Task: estimate the binary-encounter-Bethe (BEB) theory on G0W0 levels//ωB97X-D3(BJ) result for gaseous C(OH) (name: hydroxocarbon) (remark: not checked against measurements).
Answer: total electron-impact ionization cross section at 70 eV 3.83 Å², total electron-impact ionization cross section at 100 eV 3.84 Å², total electron-impact ionization cross section at 200 eV 3.19 Å², total electron-impact ionization cross section at 500 eV 1.95 Å² and total electron-impact ionization cross section at 1000 eV 1.20 Å²

Q: What does ωB97X-D3(BJ) give for vapor-phase SiF₂ insertion into a bond of HfF₄ producing Hf(SiF₃)F₃ (remark: a species has a lower isomer)?
A: The reaction entropy at 298 K and 1 bar is -151.0 J/(mol K) and the zero-point contribution to the reaction enthalpy is 7.8 kJ/mol.